Simulation summary

PET-OMAD-S (machine-learned potential) predicts that the sphalerite ZnTe (1 1 0) surface (10.7 Å thick film) has a surface energy per unit area of 0.32 J/m2. Measurements on the (110) surface of ZnTe (F-43m) find a surface energy of 0.56 J/m² ((110) face, fracture energy, fracture experiments).
r2SCAN+rVV10 predicts that the Mo3NbTaTi (0 1 0) surface (#35) (4.5 Å thick film) (remark: doubtful: it includes the strain energy of another functional's geometry) has a surface energy per unit area of 2.82 J/m2.